1. β-Si3N4(10-10) with 4.5 NH2 and 4.5 NH per nm², In atom (bonded to 3 C, and to N of the surface) of intact adsorbed InMe3, coverage 0.76 per nm²: PBEsol ΔSCF on r2SCAN+rVV10 geometries (remark: its lab check passed, but had no case like this; its calibration, in a metal, may not carry over) In 3d5/2 binding energy (referenced to the vacuum level of the adsorbate-free surface, calibrated to one measured line) 447.99 eV
2. C-type (bixbyite) In2O3(111) without adsorbates, surface In atom (bonded to 4 O, and to 2 F of the adsorbate; 1.0 Å below the adsorbate-free surface's top heavy atom) beside reacted MoF6 (split into F5MoO (with O from the slab, on In) and F (on In)), coverage 0.56 per nm²: HSE06 ΔSCF on r2SCAN+rVV10 geometries (remark: its lab check passed, but had no case like this; its calibration, in a metal, may not carry over; other products may be lower) In 3d5/2 binding energy (referenced to the vacuum level of the adsorbate-free surface, calibrated to one measured line) 449.84 eV
3. clean (110)-oriented InP surface, surface In atom (bonded to 3 P, and to O of the adsorbate; 0.5 Å below the adsorbate-free surface's top heavy atom) beside intact adsorbed H2O, coverage 0.68 per nm²: HSE06 ΔSCF on r2SCAN+rVV10 geometries (remark: its lab check passed, but had no case like this; its calibration, in a metal, may not carry over) In 3d5/2 binding energy (referenced to the vacuum level of the adsorbate-free surface, calibrated to one measured line) 449.33 eV
4. adsorbate-free cubic-phase TaN(100) with structural distortion, In atom (bonded to 3 C, and to N of the surface) of intact adsorbed InMe3, coverage 0.65 per nm²: PBEsol ΔSCF on r2SCAN+rVV10 geometries (remark: its lab check passed, but had no case like this; the thin slab distorts; the surface is metastable, as it has a lower form; the slab is probably too thin, so it may be 0.4 eV off; its calibration, in a metal, may not carry over; at best metastable, as a reacted form is lower) EB(In 3d5/2) (EF = 0, calibrated to one experimental line) 445.00 eV
5. OH-terminated amorphous InGaZnO4 (6.9 OH nm⁻²), surface In atom (bonded to 4 O, and to O of the adsorbate; 0.7 Å below the adsorbate-free surface's top heavy atom) beside the adsorbed product of the step O-In(acac)2* + H2O → O-In(OH)(acac)* + Hacac (earlier: In(acac)3 binds at O-H and loses acac as Hacac), coverage 0.86 per nm²: PBEsol ΔSCF on r2SCAN+rVV10 geometries (remark: its lab check passed, but had no case like this; one small patch, and a learned potential made the glass; the surface is metastable, as it has a lower form; its calibration, in a metal, may not carry over; the product may have lower forms) In 3d5/2 binding energy (referenced to the vacuum level of the adsorbate-free surface, calibrated to one measured line) 448.94 eV
6. clean (111) surface of palladium, In atom (in CH3In; bonded to C, and to 3 Pd of the surface) of reacted InMe3 (split into CH3In (on Pd) and 2 × CH3 (on Pd)), coverage 0.95 per nm²: r2SCAN ΔSCF on r2SCAN+rVV10 geometries (remark: its lab check passed, but had no case like this; its calibration, in a metal, may not carry over; other products may be lower) EB(In 3d5/2) (EF = 0, calibrated to one experimental line) 443.81 eV
7. α-quartz SiO2(0001) with 9.7 geminal silanols per nm², In atom (bonded to 3 Cl, and to O of the surface) of intact adsorbed InCl3, coverage 0.70 per nm²: PBEsol ΔSCF on r2SCAN+rVV10 geometries (remark: its lab check passed, but had no case like this; its calibration, in a metal, may not carry over) In 3d5/2 binding energy (referenced to the vacuum level of the adsorbate-free surface, calibrated to one measured line) 451.51 eV
8. clean (110)-oriented InAs surface, surface In atom (bonded to 3 As, and to C of the adsorbate; 0.1 Å below the adsorbate-free surface's top heavy atom) beside the adsorbed product of the step InMe3 → InMe2* + Me*, coverage 0.64 per nm²: HSE06 ΔSCF on r2SCAN+rVV10 geometries (remark: its lab check passed, but had no case like this; its calibration, in a metal, may not carry over; the product may have lower forms) In 3d5/2 binding energy (referenced to the vacuum level of the adsorbate-free surface, calibrated to one measured line) 448.63 eV
9. Si(111), with one OH on each top Si atom, In atom (in C2H6In; bonded to 2 C, and to O of the surface) of reacted InMe3 (split into C2H7InO (with OH from the slab, with no bond to the surface) and CH3 (on Si)), coverage 0.87 per nm²: HSE06 ΔSCF on r2SCAN+rVV10 geometries (remark: its lab check passed, but had no case like this; an idealized termination; its calibration, in a metal, may not carry over; other products may be lower; less sure, as electrons probably drifted into a level that the hole pulls down) In 3d5/2 binding energy (referenced to the vacuum level of the adsorbate-free surface, calibrated to one measured line) 450.27 eV